Simulation summary

* baddeleyite (ZrO₂), nearest-neighbor Al_Zr–C_O pair, q = +3, 3-fold coordinated O site, host O–Zr bond lengths 2.05–2.16 Å: r²SCAN (remark: such values missed their lab check, which had only other elements) initial-state Zr 3d binding-energy shift from the perfect crystal (one atom 3.1 Å from the defect's centre) 0.81 eV, initial-state Zr 3d binding-energy shift from the perfect crystal (one atom 3.6 Å from the defect's centre) 0.83 eV, initial-state Zr 3d binding-energy shift from the perfect crystal (one atom 3.7 Å from the defect's centre, the lower in value of 2 sorts there) 0.63 eV, initial-state Zr 3d binding-energy shift from the perfect crystal (one atom 3.7 Å from the defect's centre, the higher in value of 2 sorts there) 0.72 eV, initial-state Zr 3d binding-energy shift from the perfect crystal (one atom 3.8 Å from the defect's centre) 0.35 eV